With PBEsol, we obtain for AuBi₂Ni (P-3m1) a density of states within about 0.4 eV of the Fermi energy of 0.503 states/eV per atom.
With PET-OMat-S (machine-learned potential), we obtain for a substitutional P impurity at the Sn site in C₅GeSi₅Sn (Pm) (1 of 4 replaced) a ΔE_sub of -0.9 eV.
Calculations on C substituting for N in P4N3Cl11 (R3) (1 in 6) with PBEsol+D3 yield a cell spin magnetic moment of 1 μ_B and a largest local spin magnetic moment μ_spin of 0.522 μ_B.
Calculations on the Mg₂NSc₆ (111) surface (Fm-3m) (10.4 Å thick film) with r2SCAN yield a density of states within about 0.2 eV of the Fermi energy of 1.325 states/eV per atom.